DFT results

When La$_{3}$GaO$_{6}$ (space group #36) (ion: O, by: vacancy, directions: 3) is calculated with r²SCAN (on a learned potential's structures, which DFT didn't relax again where its forces were small, with any size correction from that potential's own relaxations), the oxygen vacancy migration energy for three-dimensional diffusion is 1.30 eV.
When the (001) surface of NaTlBi4 (space group Cmcm) is calculated with r²SCAN+rVV10, the surface energy γ is 0.4 J/m^2.